Formula, Space group, System, Theory, Remark, Energy of defect formation with the Fermi level at the gap centre [eV]
hexagonal Li2O2, -, "C at the O position, μi fixed by the host's decomposition phases", r²SCAN with HSE06 band edges, further charges may be stable, 4.65
Cu2HgGeSeS3, Cm, "Sm at the Hg position, growth conditions most conducive to defect formation", r²SCAN with HSE06 band edges, -, 1.22